Task: estimate the PBEsol ΔSCF on r2SCAN+rVV10 geometries result for a surface O atom (bonded to 2 Hf, and to Mo of the adsorbate; 0.1 Å above the adsorbate-free surface's top heavy atom) beside reacted MoF6 (split into F5Mo (on Hf and O) and F (on Hf)) on monoclinic HfO$_{2}$(001) after fluorination, with 7.6 F atoms/nm² in bridge sites (surface concentration Γ = 0.95 nm⁻²) (remark: its lab check passed, but had no case like this; one of several forms of this termination; the surface is metastable, as it has a lower form; other products may be lower).
Answer: core-level O 1s binding energy (from the vacuum level of the adsorbate-free surface, calibrated to one measured line) 537.90 eV and core-level O 1s binding-energy shift (relative to the substrate's own line) 1.38 eV